Calculated properties

crystal	space group	system	method	remark	result
Ge2Sb2Te5	Cm	-	optB88-vdW	-	volume 33.4 Å³ per atom
wurtzite ZnTe	P63mc	+1% biaxial strain in the (0001) plane, other dimensions held	PBE	-	lowest optical-branch frequency at the BZ center (negative for an imaginary mode) 39.38 cm^-1
Ga$_{6}$P$_{5}$As	Pmm2	-	PBEsol	doubtful: it includes the strain energy of another functional's geometry	formation energy -0.36 eV atom⁻¹
NaMgSb	P4/nmm	-2.4% biaxial strain in the (001) plane	SevenNet-l3i5 (machine-learned potential)	-	lowest optical-branch frequency at the BZ center (negative for an imaginary mode) 66.13 cm^-1
bismuth oxytelluride	I4/mmm	-	PBE+D3(BJ)	-	elastic stiffness c33 101.5 GPa; elastic stiffness c44 34.00 GPa; ν$_{H}$ 0.281; polycrystalline longitudinal sound velocity 3.717 km s⁻¹; polycrystalline transverse sound velocity 2.050 km s⁻¹; Debye temperature from elastic constants 248.8 K
Mg$_{7}$La	P4/mmm	-2% biaxial strain in the (001) plane	SevenNet-l3i5 (machine-learned potential)	-	volume 25.4 Å³ per atom
columbite-type magnesium metaniobate	-	+0.75% shear strain between [100] and [010]	PBEsol	-	reciprocal of the direction-averaged inverse hole effective mass 2.125 m₀; E$_{strain}$ 0.141 meV/atom; shear stress σ$_{s}$ 0.513 GPa
Pt$_{2}$AlO$_{4}$	Fd$\bar{3}$m	-	PBE	-	lowest optical-branch frequency at the BZ center (negative for an imaginary mode) -334.9 cm^-1